{"compound": "ordered W₀.₅Mo₀.₅SSe", "space_group": "#156", "system": "-1.2% biaxial strain in the (0001) plane", "method": "PBE+D3(BJ)", "out-of-plane strain normal to (0001) [%]": 0.424}
{"compound": "wurtzite SiGe", "space_group": "P63mc", "system": "+3.6% biaxial strain in the (0001) plane", "method": "DFT (r2SCAN)", "out-of-plane strain normal to (0001) [%]": -0.762}
{"compound": "ordered W₀.₅Mo₀.₅Te₂", "space_group": "#187", "system": "-1.5% biaxial strain in the (0001) plane", "method": "rev-vdW-DF2", "out-of-plane strain normal to (0001) [%]": 0.766}
{"compound": "lead monotelluride", "space_group": "#194", "system": "-4.5% biaxial strain in the (0001) plane", "method": "DFT-PBE", "out-of-plane strain normal to (0001) [%]": 3.989}
{"compound": "TaWCSi", "space_group": "#160", "system": "+2% biaxial strain in the (0001) plane", "method": "DFT-PBE", "out-of-plane strain normal to (0001) [%]": -2.418}
{"compound": "RuRhCo2", "space_group": "P3m1", "system": "+0.75% biaxial strain in the (0001) plane", "method": "DFT-PBEsol", "out-of-plane strain normal to (0001) [%]": -0.511}
{"compound": "manganese metatitanate", "space_group": "#161", "system": "-0.75% biaxial strain in the (0001) plane", "method": "DFT-PBEsol", "out-of-plane strain normal to (0001) [%]": 0.727}
{"compound": "trigonal tellurium", "space_group": "#154", "system": "+1.6% biaxial strain in the (0001) plane", "method": "r²SCAN+D3(BJ)", "out-of-plane strain normal to (0001) [%]": -0.980}
{"compound": "ordered WS₁.₂₅Se₀.₇₅", "space_group": "#156", "system": "-2% biaxial strain in the (0001) plane", "method": "PBE+D3(BJ)", "out-of-plane strain normal to (0001) [%]": 0.701}
{"compound": "TiMoS₄", "space_group": "#187", "system": "-1.5% biaxial strain in the (0001) plane", "method": "PBE+D3(BJ)", "out-of-plane strain normal to (0001) [%]": 0.487}
{"compound": "HfTi₃C₃N", "space_group": "#160", "system": "-1% biaxial strain in the (0001) plane", "method": "DFT-PBEsol", "out-of-plane strain normal to (0001) [%]": 0.521}
{"compound": "ordered NaTa₀.₅Nb₀.₅O₃", "space_group": "#146", "system": "-1.5% biaxial strain in the (0001) plane", "method": "DFT-PBE", "out-of-plane strain normal to (0001) [%]": 1.068}
{"compound": "ordered Li₃Cd₀.₅Zn₀.₅", "space_group": "#166", "system": "-1.2% biaxial strain in the (0001) plane", "method": "DFT-PBEsol", "out-of-plane strain normal to (0001) [%]": 0.807}
{"compound": "ordered Hf₀.₈Zr₀.₂N", "space_group": "#166", "system": "-0.5% biaxial strain in the (0001) plane", "method": "DFT-PBEsol", "out-of-plane strain normal to (0001) [%]": 0.453}
{"compound": "TiMoN₂", "space_group": "#194", "system": "+1% biaxial strain in the (0001) plane", "method": "DFT (LDA)", "out-of-plane strain normal to (0001) [%]": -0.470}
{"compound": "ordered InAl₀.₅Ga₀.₅O₃", "space_group": "#146", "system": "-2% biaxial strain in the (0001) plane", "method": "DFT-PBE", "out-of-plane strain normal to (0001) [%]": 1.543}
{"compound": "In3Ga2Sb5", "space_group": "R3m", "system": "+1.5% biaxial strain in the (0001) plane", "method": "DFT-PBEsol", "out-of-plane strain normal to (0001) [%]": -0.883}
{"compound": "ordered Cd₀.₅Zn₀.₅O", "space_group": "#156", "system": "+1.5% biaxial strain in the (0001) plane", "method": "DFT-PBE", "out-of-plane strain normal to (0001) [%]": -1.422}
{"compound": "ordered W₀.₂₅Mo₀.₇₅S₁.₅Se₀.₅", "space_group": "#156", "system": "+2% biaxial strain in the (0001) plane", "method": "PBE+D3(BJ)", "out-of-plane strain normal to (0001) [%]": -0.679}
{"compound": "Hf2CN", "space_group": "R-3m", "system": "-1% biaxial strain in the (0001) plane", "method": "DFT-PBEsol", "out-of-plane strain normal to (0001) [%]": 0.617}
{"compound": "InAlPAs", "space_group": "R3m", "system": "+1% biaxial strain in the (0001) plane", "method": "DFT-PBEsol", "out-of-plane strain normal to (0001) [%]": -0.571}
{"compound": "lanthanum yttriate", "space_group": "#164", "system": "-0.8% biaxial strain in the (0001) plane", "method": "DFT (LDA)", "out-of-plane strain normal to (0001) [%]": 0.987}
{"compound": "Mo₃Ru₆Co", "space_group": "#156", "system": "-2.25% biaxial strain in the (0001) plane", "method": "DFT-PBEsol", "out-of-plane strain normal to (0001) [%]": 1.538}
{"compound": "LaFe₃Sn₂", "space_group": "#191", "system": "-0.8% biaxial strain in the (0001) plane", "method": "DFT-PBE", "out-of-plane strain normal to (0001) [%]": 0.356}